Calculated properties

Formula; Space group; System; Theory; Frequency of the lowest Γ-point optical mode (negative values denote imaginary frequencies) [cm^-1]
LiMgAl4; F-43m; -; DFT (PBEsol); 100.1
ZnAlAsSe; R3m; -; r2SCAN meta-GGA; 66.49
CO2; P42/mnm; at 4 GPa; SevenNet-l3i5+D3(BJ) (machine-learned potential); 99.87
Y3Pt2AuIn3; P-62m; -; r2SCAN meta-GGA; 71.13